amorphous SiO2 on an amorphous InGaZnO4 substrate (structural model 2), O atom (bonded to 2 Si at 1.62 to 1.64 Å with an angle of 136°; 2.9 Å from the defect's centre; 6.3 Å into the amorphous SiO2 from the interface) at an O vacancy with added NH (charge 0; 6.3 Å into the amorphous SiO2 from the interface) in a stack
functional: HSE06 ΔSCF
remark: atoms' shifts narrowly missed their lab check; one small model of the interface
core-level O 1s binding-energy shift (relative to the same atom without the defect): -0.21 eV

α-Al2O3 (R-3c), F on O's site next to a vacancy of Al, charge -2, atom: O with 3 Al at 1.76 to 1.84 Å, 2.1 Å from the defect
functional: PBEsol ΔSCF on r²SCAN geometries
remark: such values missed their lab check
core-level O 1s binding-energy shift (relative to the perfect crystal): -1.65 eV

α-cristobalite SiO2(101) with 2.4 OSiMe3 and 2.4 OH per nm², O atom (in O4Ru; bonded to Ru, and to Si of the surface) of reacted RuO4 (turned into CH3O4Ru (with CH3 from the slab, on Si)), coverage 0.61 per nm²
functional: r²SCAN ΔSCF on r²SCAN+rVV10 geometries
remark: not checked against measurements; one of several forms of this termination; other products may be lower
core-level O 1s binding-energy shift (relative to O bonded to Ru in gaseous RuO4): -2.87 eV
initial-state part of the O 1s shift (relative to O bonded to Ru in gaseous RuO4): -2.24 eV
final-state (screening) part of the O 1s shift (relative to O bonded to Ru in gaseous RuO4): -0.63 eV

monoclinic HfO2(001) on amorphous SiO2, O atom (bonded to 1 Si at 1.61 Å and 2 Hf at 2.20 to 2.34 Å; 4.7 Å from the defect's centre; 0.2 Å into the monoclinic HfO2 from the interface) at an O vacancy with 2 La in place of 2 Hf beside it (charge -2; 1.0 Å into the monoclinic HfO2 from the interface) in a stack
functional: HSE06 ΔSCF
remark: atoms' shifts narrowly missed their lab check; one small model of the interface; includes a wider rearrangement of the stack
core-level O 1s binding-energy shift (relative to the mean line inside the monoclinic HfO2 without the defect): 0.08 eV

a-InGaZnO4 (low density, 4.75 g/cc), O atom (neighbours Ga at 1.86 Å (which has 4 O), Zn at 2.04 Å (4 O), Zn at 2.12 Å (4 O), In at 2.34 Å (6 O)), quenched sample no. 8, free of defects
functional: HSE06 ΔSCF on r²SCAN geometries
remark: not checked against measurements; a learned potential made the glass
core-level O 1s binding-energy shift (relative to its element's mean in the defect-free film): -0.22 eV

amorphous oxide of Ga and Zn in the atomic ratio 5:1, O atom (of a hydroxyl; neighbours Ga at 1.90 Å (which has 4 O), Ga at 1.93 Å (5 O); H at 0.996 Å; 1.0 Å from the defect) at an O vacancy holding two H (charge +2; as one H on metal and a hydroxyl; the missing O was bonded to 2 Ga and 2 Zn; nearest metals Ga at 1.8 Å, Zn at 2.2 Å, Ga at 2.3 Å, Zn at 2.5 Å and Ga at 3.2 Å)
functional: LAK ΔSCF on r²SCAN geometries
remark: a learned potential made the glass; without the cell's charged background, about 0.2 eV higher per unit of positive charge
core-level O 1s binding-energy shift (relative to its element's mean in the defect-free film): 1.09 eV

amorphous HfO2 film between (110)-oriented tungsten electrodes, O atom (bonded to 1 Hf at 2.04 Å and 3 W at 2.09 to 2.16 Å; 1.2 Å outside the electrode's outer plane) in a stack
functional: r²SCAN ΔSCF
remark: atoms' shifts narrowly missed their lab check; one small model of the interface; the stack has a lower, rebuilt form; the shift's zero is unsure by a few tenths of an eV
core-level O 1s binding-energy shift (relative to the mean line 3 to 5.5 Å from the metal in the amorphous HfO2): 0.93 eV

hydroxylated monoclinic HfO2(-111), with 2.3 terminal OH and 2.3 bridging OH per nm², O atom (in C8H8O2Ru; bonded to C, and to Hf of the surface) of the adsorbed product of the step Ru(chd)(CO)3 → Ru(chd)(CO)2* + CO (chd = 1,3-cyclohexadiene), coverage 0.76 per nm²
functional: HSE06 ΔSCF on r²SCAN+rVV10 geometries
remark: not checked against measurements; the product may have lower forms
core-level O 1s binding-energy shift (relative to O bonded to C in gaseous Ru(chd)(CO)3): -1.21 eV

amorphous In-Ga-Zn oxide (In:Ga:Zn = 4:2:3), O atom (neighbours Zn at 2.04 Å (which has 4 O), In at 2.16 Å (5 O), In at 2.25 Å (5 O), In at 2.27 Å (6 O); 2.88 Å from the defect) at an O vacancy (charge 0; the missing O was bonded to 2 In and 2 Ga; nearest metals Ga at 1.5 Å, Ga at 1.9 Å, In at 2.4 Å, In at 2.5 Å and Zn at 3.5 Å)
functional: LAK ΔSCF on r²SCAN geometries
remark: not checked against measurements; a learned potential made the glass; it may ionize in a larger cell
core-level O 1s binding-energy shift (relative to its element's mean in the defect-free film): -0.13 eV

amorphous SiO2 film between (111)-oriented platinum electrodes, O atom (bonded to 2 Si at 1.61 Å with an angle of 144°; 5.1 Å into the amorphous SiO2 from the electrode's outer plane) in a stack
functional: r²SCAN ΔSCF
remark: atoms' shifts narrowly missed their lab check; one small model of the interface; the stack has a lower, rebuilt form; the shift's zero is unsure by a few tenths of an eV
core-level O 1s binding-energy shift (relative to the mean line 3 to 5.5 Å from the metal in the amorphous SiO2): 0.18 eV

4H-silicon carbide, complex formed by substitutional O on the C site and substitutional O on the C site, 4H polytype, charge +2, on the C site with 4 Si at 1.88 to 1.90 Å, atom: O with 3 Si at 1.80 to 1.83 Å, part of the defect
functional: PBEsol ΔSCF on r²SCAN geometries
remark: such values missed their lab check
core-level O 1s binding-energy shift (relative to O on C's site at charge +2): -0.54 eV

sandwich of non-crystalline HfO2 between TiN(001) slabs (oxygen content raised by 5.2 atoms per nm²), O atom (bonded to 3 Hf at 2.13 to 2.18 Å and 1 La at 3.04 Å; bonded to the added La; 4.8 Å into the amorphous HfO2 from the electrode's outer plane) at La on Hf's site (2.9 Å into the amorphous HfO2 from the electrode's outer plane) in a stack
functional: LAK ΔSCF on r²SCAN geometries
remark: atoms' shifts narrowly missed their lab check; one small model of the interface; the stack has a lower, rebuilt form; includes a wider rearrangement of the stack; atoms move off their sites; the shift's zero is unsure by a few tenths of an eV
core-level O 1s binding-energy shift (relative to the mean line 3 to 5.5 Å from the metal in the amorphous HfO2 without the defect): 0.22 eV